{"compound": "Ba3Zn2In9", "space_group": "Immm, orthorhombic", "method": "r2SCAN", "formation energy from the elements [eV per atom]": -0.42}
{"compound": "NbTeO5", "space_group": "P1", "method": "r2SCAN", "elastic stiffness constant C44 [GPa]": 112, "elastic stiffness constant C55 [GPa]": 68.4, "elastic stiffness constant C66 [GPa]": 77.0, "elastic stiffness constant C14 [GPa]": -14.2, "elastic stiffness constant C15 [GPa]": -19.0, "elastic stiffness constant C16 [GPa]": 16.5}